Simulation summary

| Compound | Case | Functional | Shortest central atom–ligand distance d(Hf–C) [Å] | Longest Hf–C distance from the central atom to a ligand [Å] | r(Hf-O) [Å] | Cp(centroid)–Hf–O angle [°] |
|---|---|---|---|---|---|---|
| gaseous HfCp(OMe) | name: (cyclopentadienyl)(methoxo)hafnium | ωB97X-D3(BJ) | 2.531 | 2.554 | 1.904 | 179 |